Simulation summary

MgGeBi2 [I-42d] was studied in rev-vdW-DF2, where its calculated bandgap energy equals 0.0 eV.
Au₄PdSn₃ [Pmm2, #25] was studied in PET-MAD-S 1.6 (machine-learned potential), where its wavenumber of the lowest-lying optical phonon at the Brillouin zone centre (negative if imaginary) equals 31.77 cm^-1.
Within r2SCAN, Sr₂WO₅ [C2/c, #15] (-1.2% biaxial strain in the (001) plane) is found to have a highest Γ-point phonon frequency of the simulation cell of 874.8 cm^-1, an E_strain of 2.306 meV per atom and an avg. in-plane stress (+ = tension) of -2.153 GPa.
Within evGW@r2SCAN, CdSnZn₂Te₄ [I-4, #82] (-1.5% uniaxial strain along [001]) is found to have a calculated smallest direct gap of 2.080 eV.